| Compound | Method | Result |
|---|---|---|
| vapor-phase conversion of WO2(CH3)Cl and Al(CH3)3 into WO2(CH3)2 and Al(CH3)2Cl by exchange of ligands | ωB97X-D3(BJ) | W-Cl distance (reacting bond in the first reactant) 2.27 Å; W-Cl Mayer bond order (reacting bond in the first reactant) 1.07; Hirshfeld charge on the W in the first reactant 0.79 e; Al-C distance (reacting bond in the second reactant) 1.96 Å; Al-C Mayer bond order (reacting bond in the second reactant) 1.05; Hirshfeld charge on the Al in the second reactant 0.59 e |
| vapor-phase conversion of WH2(O)Cl2 and BH3 into WH3(O)Cl and BH2Cl by exchange of ligands | ωB97X-D3(BJ) | W-Cl distance (reacting bond in the first reactant) 2.27 Å; W-Cl Mayer bond order (reacting bond in the first reactant) 1.09; Hirshfeld charge on the W in the first reactant 0.60 e; B-H distance (reacting bond in the second reactant) 1.20 Å; B-H Mayer bond order (reacting bond in the second reactant) 0.98; Hirshfeld charge on the B in the second reactant 0.18 e |